First-principles data

GaBAs2 (P-4m2, no. 115), (001) plane strained biaxially by -1%; PBEsol0; calculated minimum vertical band gap 1.935 eV
Zr2CN (P4/mmm, no. 123); PET-OMAD-S (machine-learned potential) (remark: without LO-TO splitting); highest phonon wavenumber at q = 0 (without LO–TO splitting) 545 cm⁻¹